Simulation summary

| crystal | space group | system | functional | mean outward NN displacement Δr around the defect [angstrom] | largest displacement of a host atom [angstrom] |
|---|---|---|---|---|---|
| willemite-II silicon nitride | - | neutral N vacancy, 28 atoms per supercell | GGA-PBEsol | -0.064 | 0.079 |
| ordered GaP0.6As0.4 | Cm | neutral As vacancy (site 1 of 2), 30 atoms per supercell | GGA-PBEsol | -0.299 | 0.431 |
| In6AsSb5 | P-4m2 | neutral As-on-Sb antisite defect (site 1 of 3), 24 atoms per supercell | GGA-PBE | -0.130 | 0.133 |
| ordered Sn0.1Si0.4Ge0.5 | I-4m2 | neutral Sn-on-Si antisite defect (site 1 of 2), 30 atoms per supercell | GGA-PBEsol | 0.174 | 0.196 |
| HfSTe | P3m1 | neutral S-on-Te antisite defect, 27 atoms per supercell | PBE+D3(BJ) | -0.045 | 0.055 |
| Si2GeSn | R3m | neutral Ge-on-Sn antisite, 52-atom cell | GGA-PBE | -0.140 | 0.142 |
| CoNiCu | P3m1 | neutral Ni vacancy, 27 atoms per supercell | GGA-PBE | -0.027 | 0.044 |
| W2MoC3 | P-6m2 | neutral C vacancy (next to 3 Mo and 3 W), 24-atom cell | r²SCAN | 0.015 | 0.030 |